Calculated properties

formula; case; method; remark; E_ads of the molecule (negative = bound) [eV]
bare Cu(111); "HfCl4 adsorbed on a full inhibitor layer of 1,3-diisopropylimidazol-2-ylidene (bound by IiPr → IiPr*; 1.3 per nm²), less one molecule per cell,, 1.48 nm² cell"; rev-vdW-DF2//r²SCAN+rVV10; not checked against measurements; -1.11
bare Ru(0001); "tetrakis(dimethylamido)hafnium adsorbed on a full inhibitor layer of (diethylamino)trimethylsilane (bound by SiMe3(NEt2) → SiC7H18N* + ½ H2; 1.9 per nm²), less one molecule per cell,, 1.57 nm² cell"; rev-vdW-DF2//r²SCAN+rVV10; "not checked against measurements; the inhibitors move aside, over an unknown barrier"; -2.81
bare TiN(100); "Mo(CO)6 adsorbed on a full inhibitor layer of trichloro(propyl)silane (bound by Si(nPr)Cl3 → SiC3H7Cl2* + Cl*; 1.7 per nm²), 1.78 nm² cell"; r²SCAN+rVV10; not checked against measurements; -1.11
amorphous HfO2 with 6.7 OH per 100 Å² of surface; "tetrakis(dimethylamido)hafnium adsorbed on a full inhibitor layer of (3-aminopropyl)triethoxysilane (bound by APTES + H* → SiC7H18NO2* + C2H6O; 1.7 per nm²), 1.19 nm² cell"; rev-vdW-DF2//r²SCAN+rVV10; "not checked against measurements; one patch of a glass that a learned potential made"; -0.79
bare W(110); "isopropoxodimethylaluminium adsorbed on a full inhibitor layer of butanethiol (bound by BuSH → C4H9S* + ½ H2; 6.1 per nm²), less one molecule per cell,, 1.48 nm² cell"; rev-vdW-DF2//r²SCAN+rVV10; "not checked against measurements; the reference layer relaxed to a lower form"; -0.50
amorphous SiO2 with 4.1 OH per 100 Å² of surface; "trimethylgallium adsorbed on a full inhibitor layer of (dimethylamino)trimethylsilane (bound by SiMe3(NMe2) + H* → SiC3H9* + C2H7N; 2.8 per nm²), 1.45 nm² cell"; HSE06-D3(BJ)//r²SCAN+rVV10; "not checked against measurements; one patch of a glass that a learned potential made; the slab has a lower form"; -0.53
model of the native oxide film on cobalt, wurtzite CoO(0001) with bridging OH at a surface density of 5.7 nm⁻²; "HfCl4 adsorbed on a full inhibitor layer of (dimethylamino)trimethylsilane (bound by SiMe3(NMe2) + H* → SiC3H9* + C2H7N; 2.8 per nm²), less one molecule per cell,, 1.40 nm² cell"; optB88-vdW//r²SCAN+rVV10; "not checked against measurements; this method nearly closes the oxide's gap"; -3.24
amorphous MoO3 with 4.1 OH/nm² (model of the native oxide on Mo); "HfCl4 adsorbed on a full inhibitor layer of ethanol (bound by EtOH + OH* → C2H5O* + H2O; 3.4 per nm²), less one molecule per cell,, 1.46 nm² cell"; rev-vdW-DF2//r²SCAN+rVV10; "not checked against measurements; one patch of a glass that a learned potential made"; -1.35
bare amorphous Al2O3; bis(cyclopentadienyl)ruthenium adsorbed, 1.11 nm² cell; r²SCAN+rVV10; "includes a rearrangement of the surface; one patch of a glass that a learned potential made"; -1.21